Computed values

Formula  Symmetry  Case  Method  Remark  Result
4H-SiC  -  silicon-oxygen pair (Si_{C}–Oᵢ), 4H polytype, charge +1, spin 1/2, on the quasi-cubic site of C, about C1 symmetry, nucleus: Si with 3 C at 1.85 to 1.90 Å, 1 O at 1.96 Å and 1 Si at 2.28 Å, 2.28 Å from the atom with the most spin  PBEsol on HSE06 geometries  this charge is never the stable one; the isotropic part lacks core polarization  isotropic ²⁹Si hyperfine coupling a -49.7 MHz; axial ²⁹Si hyperfine coupling b (A∥ = a + 2b) -22.1 MHz
a-InGaZnO (In:Ga:Zn = 2:3:1)  -  O atom (bonded to 1 In and 2 Ga; to 2 In and 2 Ga without the defect; 3.85 Å from the defect) at an O vacancy (charge +2; the missing O was bonded to 2 In and 1 Ga; nearest metals In at 2.1 Å, In at 2.4 Å, Ga at 2.8 Å, Ga at 3.1 Å and Zn at 3.3 Å)  r²SCAN  such values missed their lab check; a learned potential made the glass; includes a lasting rearrangement of the glass  quadrupole coupling C_Q of ¹⁷O 4.94 MHz; field-gradient asymmetry η 0.66
unmodified copper (100)  -  ordered monolayer of the alcohol C12H26O (R-OH → RO* + ½ H2, R = dodecyl), 2-molecule cell, 5.26 molecules/nm²  rev-vdW-DF2  -  number of gauche bonds in the tails 0 per cell; mean number of bonds to the surface 3 per molecule; mean bond length from the molecule's O to the surface's Cu 2.11 Å
gas-phase ligand exchange Ru(acac)3 + BH3 → RuH(acac)2 + BH2OC(CH3)(CHC(CH3)(O))  -  acac: acetylacetonate  transition-state theory with Eckart tunneling on PBE0-D3(BJ)//ωB97X-D3(BJ)  not checked against measurements; overstated, as the saddle lies below the reactants  log10 of the rate constant in cm³ molecule⁻¹ s⁻¹ (100 °C, high-pressure limit) -10.8; log10 of the rate constant in cm³ molecule⁻¹ s⁻¹ (200 °C, high-pressure limit) -11.5; log10 of the rate constant in cm³ molecule⁻¹ s⁻¹ (300 °C, high-pressure limit) -12.0; log10 of the rate constant in cm³ molecule⁻¹ s⁻¹ (400 °C, high-pressure limit) -12.3
C-on-O substitutional defect near the amorphous Al₂O₃/amorphous In₃GaZn₂O₈ heterointerface  -  distance from interface 1 into the amorphous In₃GaZn₂O₈: 5.3 Å  r²SCAN  one site in one model; one charge is only metastable; the glass itself may hold the carrier; includes a wider rearrangement of the stack; the same calculation in HSE06 missed its lab check  transition level above valence band of amorphous In3GaZn2O8 (+5/+4) -0.48 eV
glassy InGaZnO₄  -  reaction Zn-O + NH3 → Zn-NH2 + H-O of one molecule with one Zn-O bond, one typical bond of length 1.97 Å, attacked Zn linked to 5 O, leaving O linked to 1 Ga, 1 Zn and 1 In making 99° and 126° with the bond  r2SCAN+rVV10  a learned potential made the glass; other bonds change too  zero-point correction to the energy of the molecule beside the bond before it reacts (relative to the free gas and the empty glass) 0.13 eV
rhombohedral YOF  R-3m  Li on Y's site  r²SCAN  -  distance from the Li atom to its nearest neighbour, O (charge 0) 1.95 Å; displacement of the Li atom from the lattice site (charge 0) 0.47 Å
diamond (C)  -  beryllium-oxygen pair (Be_{C}–O_{C}), charge +1, spin 1/2, about Cs symmetry, nucleus: C with 4 C at 1.53 to 1.55 Å, 4.02 Å from the atom with the most spin, mean of 2 alike  HSE  -  isotropic ¹³C hyperfine coupling a 6.85 MHz; axial ¹³C hyperfine coupling b (A∥ = a + 2b) 3.55 MHz; net spin on the atom (in its Voronoi cell) 0.023 electrons; net s spin on the atom (in its PAW sphere) 0.001 electrons; net p spin on the atom (in its PAW sphere) 0.016 electrons